Sr2PtI (P21/m, monoclinic)
functional: DFT (r2SCAN)
density of states within about 0.2 eV of the Fermi level: 0.400 states/eV per atom

TiPt8(100) (I4/mmm, tetragonal), 16.6 Å film
functional: DFT (r2SCAN)
density of states within about 0.2 eV of the Fermi level: 0.983 states/eV per atom

Ti6CBi2(101) (I4/mmm, tetragonal), 19.4 Å film
functional: WC
remark: doubtful: the average over energy may be far from the value at the Fermi level itself, and can even change the other way
density of states within about 0.2 eV of the Fermi level: 1.080 states/eV per atom

Pt3GeBi5, (10-10) thin film, about 11 Å thick (on the ordered crystal's own axes)
functional: DFT (LDA)
density of states within about 0.2 eV of the Fermi level: 0.586 states/eV per atom

HfFeGe (P4/nmm, tetragonal)
functional: vdW-DF-cx
density of states within about 0.2 eV of the Fermi level: 0.611 states/eV per atom

Ce2Ru2Al, (010) film, about 10 Å thick, with La for the outermost Ce
functional: DFT-PBEsol
density of states within about 0.2 eV of the Fermi level: 0.962 states/eV per atom

YNiIn2 (Cmcm), (001) surface, 3.6 Å film
functional: hybrid DFT (HSE06)
density of states within about 0.2 eV of the Fermi level: 0.831 states/eV per atom

MnAl3, (100) film, about 9 Å thick
functional: HISS
density of states within about 0.2 eV of the Fermi level: 0.281 states/eV per atom
spin polarisation near the Fermi level: 21.63 %
largest spin moment on one atom: 3.959 μB

YPt2Cu2 (I4/mmm, tetragonal)
functional: HSE12s
density of states within about 0.2 eV of the Fermi level: 0.234 states/eV per atom

CuInSn(100) (P4/nmm, tetragonal), 6.7 Å film
functional: N12
remark: doubtful
density of states within about 0.2 eV of the Fermi level: 0.579 states/eV per atom

VPd(110) (P4/mmm, tetragonal), 5.6 Å film
functional: DFT-PBEsol
density of states within about 0.2 eV of the Fermi level: 1.202 states/eV per atom

K3NiO2(100) (P42/mnm, tetragonal), 12.0 Å film
functional: DFT (r2SCAN)
density of states within about 0.2 eV of the Fermi level: 0.354 states/eV per atom
spin polarisation near the Fermi level: -98.66 %
largest spin moment on one atom: 0.908 μB